Within DFT-r2SCAN, ordered Ta₀.₅Nb₀.₅N [#12] (shear strain of +3% between the [001] and [010] directions) is found to have a mean distance to the closest neighbouring atom of 2.132 Å, a smallest first-neighbour distance of niobium of 2.173 Å and a distance from Nb to its farthest first-shell neighbor of 2.373 Å.
Within PET-OMat-S (machine-learned potential), ordered MgCuS₁.₂₅Se₀.₇₅ [#160] is found to have a V/N of 21.5 Å^3/atom.
Within RPBE, ordered Cs₀.₅K₀.₅Fe₂As₂ [#65] (-2.25% uniaxial strain parallel to [100]) is found to have a theoretical bandgap energy of 0.00 eV.
ordered Sc₀.₂₅Ga₀.₂₅Al₀.₅N [#6] (biaxially strained by +4.5% in the (010) plane) was studied in DFT-HSE06, where its theoretical bandgap energy equals 3.79 eV.
Hf3Nb2WN6 [Cmmm] was studied in DFT-PBEsol, where its V/N equals 10.8 Å^3/atom.
ordered MgS₀.₅Se₀.₅ [#115] (biaxially strained by +1.2% in the (001) plane) was studied in DFT-PBE, where its V/N equals 25.1 Å^3/atom.
MgHfSi₂O₇ [#5] (biaxially strained by +2.4% in the (010) plane) was studied in DFT-PBEsol, where its hole conductivity effective mass (directional harmonic mean) equals 2.381 m_0.
Within DFT-PBEsol, NaCl-type SnS (remark: without LO-TO splitting) is found to have a highest phonon wavenumber at q = 0 (without LO–TO splitting) of 40 cm-1.
B₂NP [#35] (under 1.5 GPa pressure) was studied in PBE+D3(BJ), where its min. optical phonon freq. at Γ (imag. as negative) equals 47.40 cm-1.
Pb2SnTiO6 [Pmm2] was studied in DFT-PBE, where its mass density equals 8.122 g/cm^3, its mean distance to the closest neighbouring atom equals 2.061 Å, its unit-cell parameter a equals 4.024 Å, its lattice parameter b equals 7.984 Å, its unit-cell edge length c equals 4.308 Å and its average nearest-neighbor distance at the 12-coordinate Pb site equals 2.939 Å.
Within DFT-PBE, MnRhHg2 [Fm-3m] (at 3 GPa) is found to have a theoretical bandgap energy of 0.00 eV.
Sn₆SiC₅ [#8] (under 6 GPa pressure) was studied in DFT-PBEsol, where its density of states N(E) averaged over approximately EF ± 0.4 eV equals 0.258 states/eV per atom.